{"compound": "shorted metal-ferroelectric-metal structure of Pca2_1 Hf0.5Zr0.5O2(001) with Au(111) as top and bottom electrodes", "system": "8 cation planes thick, ordered alloy, fcc Au strained to fit the film, abrupt single-domain model, polarization counted from cubic fluorite", "method": "RPBE on r2SCAN+rVV10 geometries", "remark": "the same calculation in HSE06 missed its lab check; an electrode reconstructed", "E_F − E_V at the interface that the polarisation points towards [eV]": 1.47}